Relaxed structures from a DFT study of Cd on Ga's site at the Ga core of the 30° Shockley partial in GaSb (F-43m)

They can include metastable forms and reference structures, such as a clean host or a free molecule. Learned potentials proposed many of the starting structures, and made any amorphous part.

The defect in the dipole's cell (CdGa287Sb288, net moment 0.1 μB), relaxed in r2SCAN:
576
Lattice="23.1983 -21.2788 1.0439 21.9976 21.2788 -0.9209 0 0 17.3492" pbc="T T T"
Sb 13.517 10.172 -0.38
Ga 31.072 11.068 -0.315
Sb 18.606 6.633 -0.189
Sb 26.128 6.624 -0.153
Ga 21.114 7.511 -0.153
Ga 28.619 7.514 -0.205
Sb 21.086 10.167 -0.175
Sb 28.589 10.162 -0.221
Ga 16.042 11.045 -0.245
Ga 23.59 11.047 -0.167
Sb 16.072 13.709 -0.224
Ga 18.592 14.593 -0.15
Ga 26.091 14.59 -0.167
Sb 23.706 3.084 -0.06
Ga 18.675 3.98 -0.11
Ga 26.195 3.971 -0.082
Sb 23.592 13.703 -0.138
Sb 26.119 17.244 -0.092
Sb 18.659 17.252 -0.071
Ga 21.18 18.153 -0.039
Sb 21.344 -0.451 0.085
Ga 16.464 0.449 0.073
Ga 23.833 0.432 0.068
Ga 21.497 -3.102 0.203
Sb 14.021 -0.483 0.164
Ga 14.038 -3.143 0.312
Ga 29.042 -3.114 0.293
Sb 31.683 -7.522 0.445
Ga 11.608 -6.822 0.5
Sb 11.627 -4.21 0.51
Sb 34.215 -3.906 0.469
Sb 9.077 -7.58 0.637
Ga 34.202 -6.589 0.555
Ga 6.607 -3.128 0.768
Ga 36.762 -3.037 0.911
Sb 6.649 -0.453 0.924
Ga 4.214 0.48 1.027
Sb 44.597 -0.459 1.158
Ga 42.124 0.45 1.213
Sb 36.913 -0.377 1.323
Sb 4.564 3.119 1.286
Ga 7.12 3.983 1.36
Sb 7.179 6.644 1.473
Ga 37.313 4.06 1.595
Sb 37.353 6.699 1.645
Ga 9.717 7.492 1.694
Sb 12.364 3.04 1.838
Sb 34.822 3.243 1.828
Ga 32.335 7.616 1.833
Sb 32.33 10.243 1.844
Ga 12.255 11.085 1.763
Sb 14.812 6.629 1.871
Sb 17.314 10.168 1.935
Sb 10.365 -0.672 2.006
Ga 14.867 3.97 1.966
Ga 29.935 3.991 2.03
Sb 22.374 6.625 2.026
Sb 29.877 6.647 1.957
Ga 17.329 7.51 1.964
Ga 24.873 7.506 2.017
Sb 24.841 10.159 1.998
Ga 19.827 11.05 1.992
Ga 27.337 11.042 1.957
Sb 19.843 13.708 2.02
Sb 27.329 13.692 1.984
Ga 22.352 14.595 2.042
Sb 19.946 3.09 2.083
Sb 27.454 3.09 2.093
Ga 22.444 3.971 2.098
Sb 22.404 17.251 2.122
Ga 24.91 18.151 2.104
Sb 32.495 -0.441 2.195
Ga 27.562 0.437 2.239
Ga 22.765 -17.264 2.328
Sb 25.091 -0.46 2.253
Sb 17.616 -0.448 2.302
Ga 12.736 0.437 2.277
Ga 20.105 0.443 2.259
Sb 20.262 -18.165 2.357
Sb 22.833 -14.61 2.418
Ga 25.345 -13.728 2.433
Ga 22.825 -6.644 2.446
Sb 22.762 -3.992 2.382
Ga 17.756 -3.099 2.404
Ga 25.261 -3.112 2.393
Ga 17.847 -13.702 2.482
Sb 17.851 -11.054 2.516
Sb 25.366 -11.071 2.469
Ga 20.35 -10.175 2.469
Ga 27.881 -10.195 2.52
Sb 20.324 -7.524 2.458
Sb 27.871 -7.536 2.5
Ga 15.315 -6.653 2.54
Sb 15.274 -4.003 2.49
Sb 30.341 -3.99 2.497
Ga 30.386 -6.651 2.586
Ga 10.335 -3.259 2.616
Ga 32.846 -3.064 2.559
Ga 34.797 0.718 2.632
Sb 32.941 -11.108 2.689
Ga 12.845 -10.203 2.663
Sb 12.833 -7.565 2.696
Sb 35.477 -7.514 2.752
Ga 7.823 -6.711 2.824
Sb 7.839 -4.069 2.883
Ga 38.008 -6.659 2.971
Sb 38.066 -3.995 3.045
Ga 8.105 0.454 2.987
Ga 40.613 -3.127 3.148
Sb 3.06 -0.461 3.202
Ga 0.593 0.457 3.255
Sb 40.885 -0.469 3.358
Ga 38.419 0.407 3.415
Sb 8.429 3.068 3.516
Sb 38.541 3.092 3.702
Ga 36.109 7.57 3.834
Ga 10.997 3.877 3.932
Sb 10.994 6.568 3.894
Ga 33.622 4.184 3.993
Sb 33.587 6.792 3.985
Ga 13.513 7.493 4.014
Sb 13.518 10.171 3.957
Ga 31.08 11.082 4.034
Sb 18.6 6.626 4.15
Ga 28.624 7.526 4.128
Sb 28.593 10.176 4.118
Ga 16.04 11.051 4.089
Sb 16.065 13.717 4.106
Sb 16.154 3.089 4.178
Sb 31.209 3.099 4.178
Ga 18.667 3.97 4.232
Sb 26.134 6.63 4.187
Ga 21.108 7.509 4.186
Sb 21.086 10.165 4.163
Ga 23.592 11.05 4.17
Sb 23.603 13.707 4.199
Ga 18.587 14.592 4.19
Ga 26.106 14.597 4.171
Sb 26.155 17.255 4.244
Sb 23.713 3.088 4.279
Ga 26.2 3.976 4.254
Sb 18.647 17.25 4.272
Ga 21.165 18.15 4.303
Sb 21.386 -0.451 4.424
Sb 28.81 -0.455 4.429
Ga 16.296 0.446 4.44
Ga 23.866 0.438 4.417
Ga 31.279 0.42 4.375
Sb 24 -18.161 4.486
Ga 19.024 -17.265 4.544
Ga 26.521 -17.262 4.507
Ga 21.508 -3.103 4.543
Sb 19.084 -14.609 4.629
Sb 26.596 -14.607 4.604
Ga 21.585 -13.72 4.595
Sb 21.599 -11.064 4.633
Ga 24.106 -10.184 4.635
Sb 24.087 -7.528 4.622
Ga 19.075 -6.642 4.63
Sb 19.017 -3.991 4.57
Sb 26.539 -3.998 4.581
Ga 29.042 -3.103 4.629
Sb 13.796 -0.477 4.556
Ga 29.121 -13.729 4.675
Sb 29.156 -11.065 4.701
Ga 16.605 -10.175 4.696
Sb 16.582 -7.528 4.692
Ga 26.597 -6.653 4.653
Ga 14.011 -3.122 4.654
Sb 14.118 -11.077 4.79
Ga 31.682 -10.186 4.83
Sb 31.697 -7.508 4.776
Ga 11.543 -6.64 4.85
Sb 34.246 -3.885 4.782
Ga 34.216 -6.573 4.879
Sb 11.521 -3.973 4.864
Sb 9.065 -7.555 4.984
Ga 6.667 -3.142 5.1
Ga 36.82 -3.091 5.219
Sb 6.916 -0.478 5.205
Ga 34.904 0.71 5.163
Ga 4.418 0.453 5.325
Sb 44.532 -0.46 5.518
Sb 37.2 -0.463 5.604
Ga 42.067 0.455 5.571
Sb 4.591 3.11 5.614
Ga 7.133 3.977 5.68
Sb 7.191 6.641 5.798
Ga 37.351 4.079 5.885
Sb 37.369 6.713 5.976
Ga 9.724 7.494 6.024
Sb 34.886 3.21 6.071
Ga 12.256 11.089 6.097
Sb 12.324 3.023 6.194
Sb 14.799 6.615 6.214
Ga 32.344 7.595 6.179
Sb 32.335 10.227 6.188
Ga 14.846 3.949 6.312
Ga 29.938 3.992 6.321
Sb 29.879 6.647 6.29
Ga 17.319 7.502 6.301
Sb 17.31 10.162 6.267
Sb 24.837 10.159 6.337
Ga 19.824 11.046 6.328
Ga 27.333 11.038 6.298
Sb 27.322 13.687 6.33
Sb 19.949 3.091 6.419
Sb 27.46 3.09 6.43
Ga 22.445 3.974 6.433
Sb 22.373 6.627 6.362
Ga 24.871 7.507 6.352
Sb 19.844 13.705 6.355
Ga 22.354 14.595 6.375
Ga 24.918 18.159 6.43
Sb 32.773 -0.37 6.465
Sb 22.411 17.252 6.451
Sb 17.639 -0.455 6.575
Sb 25.114 -0.455 6.611
Ga 20.116 0.443 6.561
Ga 27.597 0.438 6.592
Sb 20.257 -18.161 6.693
Ga 22.763 -17.26 6.667
Sb 22.77 -3.987 6.725
Ga 17.755 -3.105 6.728
Ga 25.271 -3.107 6.733
Sb 22.831 -14.605 6.755
Ga 17.862 -13.694 6.812
Ga 25.342 -13.715 6.771
Sb 25.371 -11.059 6.805
Ga 20.356 -10.169 6.809
Sb 20.328 -7.518 6.802
Sb 27.888 -7.519 6.834
Ga 22.83 -6.64 6.787
Sb 15.275 -4.01 6.809
Sb 30.378 -3.961 6.821
Ga 12.573 0.425 6.777
Sb 17.857 -11.048 6.855
Ga 27.889 -10.181 6.859
Ga 15.32 -6.66 6.863
Ga 30.407 -6.628 6.916
Ga 32.888 -3.014 6.864
Sb 32.943 -11.105 7.023
Ga 12.847 -10.212 6.956
Sb 12.836 -7.575 6.957
Sb 35.474 -7.509 7.086
Ga 10.304 -3.252 7.142
Ga 7.812 -6.713 7.177
Ga 38.009 -6.673 7.316
Sb 7.814 -4.077 7.261
Sb 38.068 -4.01 7.394
Ga 40.607 -3.127 7.496
Sb 3.106 -0.451 7.467
Ga 0.632 0.459 7.54
Ga 7.935 0.479 7.494
Sb 40.846 -0.463 7.737
Sb 10.29 -0.663 7.757
Ga 38.396 0.498 7.777
Sb 8.39 3.089 7.871
Sb 38.54 3.148 8.034
Sb 10.984 6.575 8.236
Ga 36.115 7.588 8.162
Ga 10.975 3.889 8.282
Ga 33.63 4.059 8.264
Sb 33.626 6.706 8.302
Sb 13.516 10.175 8.293
Ga 13.506 7.497 8.352
Ga 16.043 11.04 8.425
Ga 31.07 11.073 8.366
Sb 16.074 13.703 8.442
Sb 16.171 3.086 8.513
Sb 31.187 3.128 8.509
Sb 18.603 6.636 8.487
Sb 26.127 6.626 8.523
Ga 21.111 7.513 8.523
Ga 28.619 7.511 8.464
Sb 21.084 10.168 8.503
Sb 28.589 10.161 8.455
Ga 23.588 11.049 8.509
Sb 23.59 13.705 8.54
Ga 18.593 14.592 8.526
Ga 26.089 14.591 8.511
Ga 31.445 0.488 8.628
Sb 23.709 3.085 8.615
Ga 18.671 3.983 8.565
Ga 26.198 3.975 8.587
Sb 26.118 17.246 8.586
Sb 18.66 17.253 8.609
Ga 21.183 18.153 8.638
Sb 28.946 -0.447 8.738
Ga 16.458 0.45 8.749
Sb 24.008 -18.16 8.817
Ga 26.529 -17.264 8.834
Sb 14.016 -0.483 8.839
Sb 21.344 -0.45 8.764
Ga 23.833 0.433 8.75
Ga 19.043 -17.254 8.886
Sb 26.6 -14.608 8.931
Ga 21.591 -13.715 8.934
Sb 19.004 -3.985 8.909
Sb 26.564 -3.984 8.916
Ga 21.497 -3.101 8.878
Sb 19.089 -14.599 8.967
Ga 29.127 -13.739 9.006
Sb 21.607 -11.06 8.97
Sb 29.157 -11.072 9.036
Ga 16.597 -10.175 9.032
Ga 24.114 -10.177 8.973
Sb 16.568 -7.526 9.031
Sb 24.101 -7.521 8.958
Ga 19.063 -6.637 8.968
Ga 26.613 -6.642 8.988
Ga 14.036 -3.142 8.987
Ga 29.08 -3.101 8.96
Sb 14.096 -11.047 9.125
Sb 31.692 -7.511 9.113
Sb 34.223 -3.896 9.113
Ga 31.681 -10.19 9.166
Ga 11.607 -6.821 9.176
Ga 34.212 -6.587 9.221
Sb 11.625 -4.209 9.185
Sb 9.076 -7.576 9.316
Ga 6.605 -3.125 9.447
Ga 36.78 -3.131 9.557
Sb 6.647 -0.451 9.604
Ga 4.21 0.481 9.71
Sb 44.607 -0.46 9.838
Sb 37.114 -0.466 9.901
Ga 42.14 0.455 9.891
Sb 4.562 3.119 9.962
Ga 7.118 3.983 10.035
Sb 7.178 6.644 10.147
Ga 37.38 4.093 10.246
Sb 37.367 6.725 10.311
Ga 34.871 0.72 10.448
Ga 9.716 7.492 10.368
Ga 12.252 11.085 10.436
Sb 12.362 3.041 10.513
Sb 34.868 3.312 10.486
Sb 14.81 6.631 10.546
Ga 32.357 7.578 10.481
Sb 32.34 10.214 10.506
Ga 14.865 3.972 10.641
Sb 29.885 6.644 10.625
Ga 17.326 7.513 10.64
Sb 17.31 10.172 10.612
Ga 27.336 11.041 10.631
Sb 10.364 -0.671 10.683
Ga 29.936 3.991 10.689
Sb 22.372 6.626 10.7
Ga 24.871 7.508 10.691
Sb 24.839 10.16 10.674
Ga 19.824 11.051 10.668
Sb 19.839 13.71 10.699
Sb 27.329 13.691 10.659
Ga 22.348 14.596 10.719
Sb 19.944 3.091 10.756
Sb 27.46 3.087 10.759
Ga 22.442 3.973 10.769
Sb 22.401 17.253 10.802
Ga 24.907 18.152 10.783
Sb 25.138 -0.455 10.908
Sb 32.601 -0.448 10.933
Ga 20.097 0.443 10.931
Ga 27.631 0.435 10.877
Sb 20.267 -18.16 11.033
Ga 22.772 -17.261 11.004
Sb 17.611 -0.449 10.975
Ga 12.734 0.438 10.954
Sb 22.837 -14.606 11.092
Ga 25.349 -13.723 11.107
Sb 25.372 -11.065 11.143
Ga 20.357 -10.169 11.142
Sb 20.331 -7.518 11.131
Ga 22.833 -6.639 11.117
Sb 22.772 -3.986 11.053
Ga 17.754 -3.101 11.077
Ga 25.275 -3.107 11.061
Ga 17.867 -13.691 11.153
Sb 17.858 -11.046 11.188
Ga 27.888 -10.187 11.194
Sb 27.884 -7.525 11.173
Ga 15.314 -6.656 11.212
Sb 15.273 -4.005 11.163
Sb 30.373 -3.978 11.172
Ga 12.847 -10.21 11.331
Ga 30.403 -6.644 11.261
Ga 10.335 -3.259 11.292
Ga 32.907 -3.101 11.253
Sb 32.939 -11.108 11.362
Sb 12.833 -7.571 11.367
Sb 35.471 -7.513 11.429
Ga 7.822 -6.708 11.501
Ga 38.009 -6.688 11.643
Sb 7.839 -4.068 11.559
Sb 38.068 -4.029 11.72
Ga 8.104 0.455 11.664
Ga 40.603 -3.125 11.823
Sb 3.052 -0.46 11.884
Ga 0.581 0.456 11.943
Sb 40.858 -0.457 12.019
Ga 38.411 0.493 12.099
Sb 8.428 3.069 12.19
Sb 38.533 3.15 12.399
Ga 36.119 7.566 12.512
Ga 10.996 3.878 12.607
Sb 10.993 6.569 12.569
Sb 33.601 6.761 12.643
Sb 13.516 10.173 12.632
Ga 33.585 4.142 12.695
Ga 13.512 7.494 12.689
Ga 31.087 11.066 12.698
Sb 18.598 6.627 12.825
Ga 28.628 7.523 12.8
Sb 21.085 10.166 12.838
Sb 28.595 10.172 12.789
Ga 16.037 11.054 12.769
Ga 23.59 11.05 12.846
Sb 16.058 13.721 12.794
Ga 26.105 14.596 12.845
Sb 16.153 3.089 12.852
Sb 23.713 3.087 12.946
Sb 31.174 3.111 12.868
Ga 18.666 3.972 12.905
Ga 26.201 3.974 12.922
Sb 26.137 6.628 12.856
Ga 21.107 7.509 12.861
Sb 23.602 13.708 12.874
Ga 18.579 14.599 12.867
Sb 26.156 17.254 12.919
Sb 18.634 17.26 12.953
Ga 21.155 18.154 12.981
Sb 21.393 -0.452 13.084
Sb 28.844 -0.464 13.085
Ga 16.294 0.446 13.114
Ga 23.877 0.436 13.065
Ga 31.311 0.459 13.101
Sb 23.997 -18.161 13.166
Ga 19.038 -17.256 13.225
Ga 26.519 -17.264 13.184
Sb 19.018 -3.991 13.242
Ga 21.51 -3.103 13.212
Sb 13.795 -0.478 13.23
Sb 19.088 -14.599 13.308
Sb 26.593 -14.609 13.279
Ga 21.59 -13.717 13.27
Ga 29.118 -13.733 13.35
Sb 21.601 -11.061 13.308
Ga 24.108 -10.182 13.308
Sb 24.089 -7.526 13.294
Ga 26.6 -6.654 13.326
Ga 19.076 -6.642 13.302
Sb 26.545 -3.997 13.252
Ga 14.011 -3.124 13.328
Ga 29.056 -3.117 13.305
Sb 29.153 -11.07 13.377
Ga 16.605 -10.177 13.37
Sb 16.582 -7.53 13.365
Sb 14.116 -11.08 13.462
Ga 31.68 -10.194 13.505
Sb 31.69 -7.518 13.458
Ga 11.545 -6.645 13.523
Sb 11.522 -3.978 13.537
Sb 34.245 -3.903 13.497
Ga 34.212 -6.589 13.568
Sb 9.069 -7.568 13.652
Ga 6.667 -3.141 13.775
Ga 36.832 -3.134 13.897
Sb 6.915 -0.477 13.881
Ga 4.417 0.453 14.002
Sb 37.221 -0.519 14.207
Sb 44.494 -0.456 14.198
Ga 42.012 0.452 14.268
Sb 4.59 3.109 14.289
Ga 7.133 3.976 14.355
Sb 7.189 6.639 14.473
Ga 37.351 4.131 14.606
Sb 37.383 6.754 14.667
Ga 9.722 7.491 14.7
Cd 34.862 0.664 14.781
Sb 34.864 3.375 14.826
Ga 12.253 11.084 14.776
Sb 12.325 3.023 14.868
Sb 14.799 6.616 14.889
Ga 32.354 7.575 14.853
Sb 17.309 10.165 14.945
Sb 32.338 10.212 14.853
Ga 14.847 3.95 14.986
Ga 29.917 4.001 15.033
Sb 22.376 6.624 15.034
Sb 29.877 6.65 14.965
Ga 17.319 7.503 14.977
Ga 24.874 7.504 15.025
Sb 24.839 10.157 15.009
Ga 19.823 11.048 15.002
Ga 27.336 11.036 14.969
Sb 19.842 13.707 15.028
Sb 27.324 13.685 15.002
Ga 22.352 14.596 15.049
Sb 19.951 3.09 15.091
Sb 27.446 3.087 15.101
Ga 22.448 3.972 15.105
Sb 22.409 17.254 15.124
Ga 24.916 18.158 15.103
Sb 17.645 -0.455 15.246
Ga 20.124 0.442 15.227
Ga 27.58 0.433 15.24
Ga 22.754 -17.267 15.346
Sb 25.1 -0.459 15.262
Sb 32.492 -0.51 15.297
Sb 20.244 -18.166 15.379
Sb 22.822 -14.613 15.433
Ga 25.333 -13.727 15.447
Sb 22.767 -3.987 15.395
Ga 17.756 -3.106 15.401
Ga 25.267 -3.11 15.402
Ga 17.876 -13.672 15.495
Sb 25.358 -11.073 15.481
Sb 17.863 -11.032 15.532
Ga 20.361 -10.162 15.484
Ga 27.874 -10.204 15.534
Sb 20.33 -7.513 15.475
Sb 27.86 -7.549 15.512
Ga 15.32 -6.662 15.537
Ga 22.831 -6.639 15.459
Sb 15.277 -4.011 15.482
Sb 30.327 -4.026 15.511
Ga 12.576 0.424 15.452
Ga 12.847 -10.217 15.633
Sb 12.837 -7.579 15.631
Ga 30.374 -6.678 15.599
Ga 32.831 -3.123 15.589
Sb 32.941 -11.109 15.7
Sb 35.469 -7.516 15.773
Ga 7.816 -6.72 15.845
Ga 10.306 -3.254 15.816
Sb 7.817 -4.082 15.932
Ga 37.998 -6.664 16.008
Sb 38.044 -4.001 16.107
Sb 3.098 -0.451 16.138
Ga 40.585 -3.12 16.179
Ga 0.62 0.457 16.212
Ga 7.939 0.479 16.167
Sb 10.293 -0.665 16.429
Sb 40.768 -0.454 16.439
Ga 38.277 0.464 16.503
Sb 8.392 3.089 16.545
Sb 38.509 3.13 16.733
Sb 10.985 6.574 16.911
Ga 36.102 7.592 16.859
Ga 10.976 3.889 16.956
Ga 33.601 4.113 17.023
Sb 33.598 6.745 17.019
Ga 13.507 7.495 17.028
Sb 16.174 3.085 17.187
Sb 31.167 3.121 17.195
Sb 28.803 -0.463 17.44
Ga 31.25 0.469 17.378
Sb 24.005 -18.163 17.493
Ga 26.527 -17.267 17.509
Ga 19.014 -17.266 17.568
Sb 19.078 -14.608 17.649
Sb 26.597 -14.612 17.607
Ga 21.581 -13.723 17.613
Sb 21.599 -11.067 17.647
Ga 24.105 -10.187 17.649
Sb 24.086 -7.532 17.635
Ga 19.063 -6.637 17.643
Sb 19.004 -3.985 17.583
Sb 26.536 -4 17.593
Ga 29.125 -13.744 17.682
Sb 29.152 -11.079 17.712
Ga 16.595 -10.172 17.712
Sb 16.567 -7.524 17.708
Ga 26.595 -6.657 17.666
Sb 14.094 -11.043 17.808
Ga 31.677 -10.198 17.844
